DFT results

Crystal & Symmetry & Case & Functional & Remark & Result \\
\hline
PtCuRbSe$_{5}$ & P2$_{1}$/m, #11 & - & the study of doping limits (r²SCAN+rVV10, against HSE06's band edges) & - & n-type doping limit below the conduction-band bottom 0.94 eV; p-type doping limit above the valence-band top 0.88 eV \\
Nb5Ru & Cmmm & (100) surface & r2SCAN & - & work function 4.47 eV \\
Ni$_{8}$LaSrB$_{2}$ & P6/mmm, #191 & gallium interstitial & r2SCAN & with one Ni atom pushed out of its site, with the framework broken & binding energy of one added Ga atom -0.32 eV \\
FeMo$_{3}$Ta$_{4}$ & Pmmm, #47 & - & r2SCAN & - & largest atomic moment 1.63 μB; magnetisation 0.00 T; size of the spin polarisation at Fermi level 0.00 %; lead of parallel spins over the best other order -21 meV per magnetic atom \\
CuN$_{3}$ & I4$_{1}$/amd, #141 & - & HSE06 & - & complexity factor of the holes in HSE06 2.1; hole mass in HSE06, in the lightest direction 0.49 mₑ; hole mass in HSE06, in the heaviest direction 1.13 mₑ; least vertical distance from the holes' band to the next, near its edge, in HSE06 0.00 eV; assured complexity factor of the holes in HSE06 2.1; assured density-of-states mass of the holes in HSE06 1.29 mₑ \\
PtBa$_{12}$Na$_{15}$As$_{16}$ & Cm, #8 & - & r²SCAN+rVV10 & - & energy of formation -0.96 eV/atom \\
rhombohedral bismuth magnesium titanate & R3 & neutral vacancy on the Bi sublattice, Bi-rich regime & r2SCAN & - & defect formation energy 5.66 eV \\
tau-boride Ni$_{21}$B$_{6}$Sb$_{2}$ & - & - & r²SCAN, for its lowest face & - & surface energy 1.98 J/m²; work function 4.88 eV \\
WSb$_{3}$C$_{8}$N$_{8}$H$_{20}$F$_{24}$ & P1, #1 & - & HSE06 & - & theoretical band gap 2.22 eV \\
Ni$_{13}$La$_{3}$B$_{2}$ & P6/mmm, #191 & - & r2SCAN & the magnetic order is undecided & largest atomic moment 0.47 μB; magnetisation 0.00 T; size of the spin polarisation at Fermi level 0.00 %; lead of parallel spins over the best other order -3 meV per magnetic atom \\
CrV$_{6}$Si (221) & Pm-3, #200 & - & r2SCAN & - & surface energy 2.77 J/m2 \\
FeLaTeO$_{6}$ & P-31c, #163 & - & r2SCAN & - & energy of formation -2.10 eV/atom \\
Ga$_{24}$AgB$_{7}$N$_{32}$ & P1, #1 & - & r2SCAN & - & energy of formation -0.53 eV/atom \\
HoOs2 & P63/mmc & - & r2SCAN & - & density 17.10 g/cm³; energy above competing phases -228 meV/atom; states at Fermi level 1.01 per eV per atom \\
Zn$_{2}$GeAs$_{4}$ & Pnma, #62 & - & r2SCAN & - & bulk modulus 59 GPa \\
Mg$_{2}$GdCa (103) & P4/mmm, #123 & - & r²SCAN+rVV10 & - & surface energy 0.89 J/m2 \\
SnZnF$_{4}$ & P-1, #2 & - & HSE06 & - & theoretical least direct gap 4.11 eV; theoretical band gap with spin-orbit coupling 4.09 eV \\
Mn$_{2}$PbF$_{6}$ & Pnma, #62 & - & r²SCAN+U & - & largest atomic moment 4.21 μB; magnetisation 0.00 T; lead of parallel spins over the best other order -12 meV per magnetic atom \\
In$_{2}$AuPd & Fm-3m, #225 & - & r²SCAN+rVV10 & - & density 12.06 g/cm³; energy above competing phases 91 meV/atom; cohesive energy 3.72 eV/atom; states at Fermi level 0.22 per eV per atom \\
Ca2Pt3Ga & R-3m & - & r2SCAN & - & bulk modulus 127 GPa \\
Ta$_{5}$Li$_{7}$O$_{16}$ & P1, #1 & spin-restricted & r²SCAN+U & - & volume 11.2 Å³/atom \\
Bi$_{2}$W$_{3}$O$_{16}$Te$_{2}$ & C2/c, #15 & - & r2SCAN & - & net moment 0.00 μB/atom \\
GaLa$_{6}$Si$_{2}$ & Immm, #71 & - & r²SCAN+rVV10 & - & theoretical band gap 0.00 eV \\
Ga$_{2}$TeSe$_{2}$ & I4$_{1}$md, #109 & - & HSE06+D3 & - & net moment 0.00 μB/atom \\
MoSc$_{3}$Zn$_{4}$Ag$_{8}$F$_{28}$ & Pm, #6 & - & r2SCAN & the magnetic order is undecided & largest atomic moment 1.70 μB; magnetisation 0.06 T; lead of parallel spins over the best other order 0.0 meV per magnetic atom \\
SnIn$_{2}$MgAs$_{4}$ & I-42m, #121 & - & HSE06 & - & theoretical least direct gap 0.92 eV \\
ordered Bi$_{2}$Te$_{2.5}$S$_{0.5}$ & Cm, #8 & - & r²SCAN+rVV10 & - & energy of the cheapest swap of two unlike atoms 1.15 eV \\
KNb6S8 & P-3 & - & r2SCAN & - & density 5.12 g/cm³; energy above competing phases -61 meV/atom; cohesive energy 5.54 eV/atom; states at Fermi level 0.14 per eV per atom \\
Pd$_{5}$B (021) & P2$_{1}$/c, #14 & - & r2SCAN & - & surface energy 1.67 J/m2 \\
Ta$_{4}$Li$_{2}$O$_{11}$ (11-20) & R-3c, #167 & - & r2SCAN & - & surface energy 1.10 J/m2 \\
NbBiBa$_{2}$O$_{6}$ & R-3, #148 & - & r2SCAN & - & volume 15.8 Å³/atom \\
orthorhombic K$_{2}$SO$_{4}$ & - & - & G0W0 from r²SCAN & - & theoretical excess of the least direct gap over the band gap by G0W0, before the exciton 0.00 eV \\